{"compound": "InGaNAs (11-20)", "space_group": "P3m1", "system": "slab thickness = 5.6 Å", "method": "r2SCAN", "ionization energy [eV]": 5.33}
{"compound": "BaYCuNiO5", "space_group": "P4mm", "system": "Fe replacing Cu (FeCu), 1 in every 4 substituted", "method": "r2SCAN", "density of states within about 0.4 eV of the Fermi level [states/eV per atom]": 0.192, "spin polarisation near the Fermi level [%]": 72.34, "net spin moment of the cell [μB]": 9, "largest spin moment on one atom [μB]": 3.572}
{"compound": "KZnSb (11-20)", "space_group": "P-6m2", "system": "slab thickness = 9.0 Å", "method": "LDA", "surface energy [J/m²]": 0.57}
{"compound": "CaIn2SnBi2 (0 1 0)", "space_group": "Pmc2_1", "system": "slab thickness = 10.7 Å", "method": "r2SCAN", "surface energy [J/m²]": 0.45}
{"compound": "CaMgS2", "system": "(001) film, roughly 8 angstroms thick, using the ordered phase's crystallographic axes, outermost magnesium atoms replaced by cadmium", "method": "HSE06", "calculated smallest direct gap [eV]": 3.372}
{"compound": "In3Ga2As4Sb", "space_group": "R3m", "system": "Ge replacing Ga (GeGa) (site 2 of 2), 1 in every 8 substituted", "method": "r2SCAN", "remark": "doubtful: the moment doesn't fit the electron count, so bands are partly filled on this k-mesh", "net spin moment of the cell [μB]": 0.599, "largest spin moment on one atom [μB]": 0.094}
{"compound": "MnGa3 (1 0 0)", "space_group": "P4_2/mnm", "system": "slab thickness = 12.3 Å", "method": "PBEsol", "work function [eV]": 4.16}
{"compound": "Mg2CoWO6", "space_group": "R3", "system": "Li replacing Mg (LiMg) (site 1 of 2), 1 in every 8 substituted", "method": "r2SCAN", "lattice constant a [Å]": 5.106, "lattice constant c [Å]": 13.82, "mean distance from the doped site to its 6 nearest neighbours [Å]": 2.162, "change in volume per atom [%]": -1.093}
{"compound": "Pd5AuIn2", "space_group": "I4/mmm", "system": "neutral In on the Pd site (InPd) (next to 4 In and 8 Pd), 32-atom supercell, elemental reference states", "method": "PET-OMat-S (machine-learned potential)", "formation energy [eV]": -0.52}
{"compound": "Y2Rh2Zn (0 1 0)", "space_group": "Immm", "system": "slab thickness = 11.6 Å", "method": "r2SCAN", "density of states within about 0.2 eV of the Fermi level [states/eV per atom]": 0.506}
{"compound": "TaIrCo (10-10)", "space_group": "P6_3/mmc", "system": "slab thickness = 7.3 Å", "method": "HISS+SOC", "remark": "doubtful: it includes the strain energy of another functional's geometry", "surface energy [J/m²]": 2.79}
{"compound": "PtAl3", "space_group": "Pnma", "method": "r2SCAN", "lattice constant a [Å]": 6.843, "lattice constant b [Å]": 7.633, "lattice constant c [Å]": 4.990, "density [g/cm³]": 7.035, "mean distance to the nearest neighbour [Å]": 2.528, "shortest distance between two atoms [Å]": 2.523}
{"compound": "scheelite-type CaMoO4 (0 0 1)", "space_group": "I4_1/a", "system": "slab thickness = 8.5 Å", "method": "LDA", "electron affinity [eV]": 4.45}
{"compound": "Cd4LaGd3Pd8", "space_group": "Pm-3m", "method": "MACE-MPA-0 (machine-learned potential)", "bulk modulus [GPa]": 82}
{"compound": "Ga8NAs7", "space_group": "R3", "system": "neutral N on the As site (NAs) (site 2 of 3), simulation box of 32 atoms", "method": "HSE06", "calculated gap between filled and empty levels [eV]": 0.052}
{"compound": "kesterite Cu2ZnSnSe4", "space_group": "I-4", "method": "M06-HF", "calculated gap between filled and empty levels [eV]": 6.150}